Computed values

formula, space group, method, result
Ge1 Li1, I41/amd, r2SCAN, resistivity–mean free path product along the worst axis 21.3 ×10⁻¹⁶ Ω m²
Mn1 S6 Ti3, P-31c, HSE06, computed smallest direct gap 0.58 eV
Pd1 Rh1 Ta1, Cmcm, r2SCAN, "ε″ (interband, 3 eV) 25; ε″ (interband, 5 eV) 14"
Fe7 Ge6 Zr4, Im-3m, r2SCAN, V_zz(Zr) 11.9 ×10²¹ V/m²; EFG asymmetry parameter η at the Zr site 0.02; abs(C_Q) for Zr 50.8 MHz; frequency of the uppermost Zr NQR line 15.3 MHz; V_zz(Ge) 6.93 ×10²¹ V/m²; EFG asymmetry parameter η at the Ge site 0.14
Cu12 Dy2 Ga5, R-3m, r2SCAN, mean net atomic charge of Dy from Bader analysis 1.64 e; mean net atomic charge of Cu from Bader analysis -0.27 e; mean net atomic charge of Ga from Bader analysis -0.01 e
Ag1 Cl6 Os1 Rb1, P1, r²SCAN+rVV10, volume per atom 27 Å3/atom
Hf1 N3 Zr5, Cmmm, r2SCAN, "absorption cross section per particle volume (C_abs/V) for a small sphere immersed in water, 400 to 700 nm 17 μm²/μm³; absorption cross section per particle volume (C_abs/V) for a small sphere immersed in water, 700 to 1350 nm 7.7 μm²/μm³"
Co1 Cs3 F5, I4/mcm, HSE06, computed energy gap 5.2 eV
Al1 Ni4 Si2, P21/m, r2SCAN, Ni-3d N(E_F) per eV per Ni atom 0.43; Al-3p N(E_F) per eV per Al atom 0.16; Si-3p N(E_F) per eV per Si atom 0.29
Ge1 Se1 Y1, I4/mmm, r2SCAN, mean net atomic charge of Y from Bader analysis 1.85 e; mean net atomic charge of Ge from Bader analysis -0.55 e; mean net atomic charge of Se from Bader analysis -1.30 e
C8H8Cl2N4Zn, Ccce, r²SCAN + spin-orbit coupling, spin-splitting energy ΔE (VB) 0.00 meV; valence-band spin-splitting coefficient α 0.00 eV Å; conduction-band spin splitting Δ_c 0.00 meV; spin-splitting strength α in the conduction band 0.00 eV Å
Ag2 Ba2 Cu1 F14 Mg1, C2/c, r2SCAN, C44 19.0 GPa; C55 22.3 GPa; C66 20.7 GPa; C15 -1.0 GPa; C25 -1.3 GPa; C35 0.0 GPa